- bare Mo(110), surface Mo atom (bonded to 10 Mo, and to 2 C and W of the adsorbate; level with the adsorbate-free surface's top heavy atom) beside the adsorbed product of the step W(CO)5* → W(CO)4* + CO* (earlier: W(CO)6 dissociates at its bond to CO), coverage 0.89 per nm²: PBEsol ΔSCF on r²SCAN+rVV10 geometries (remark: its lab check passed, but had no case like this; the product may have lower forms) Mo 3d5/2 binding energy (referenced to the Fermi level, calibrated to one measured line) 227.68 eV, EB(Mo 3d5/2) − EB(substrate Mo 3d5/2) -0.22 eV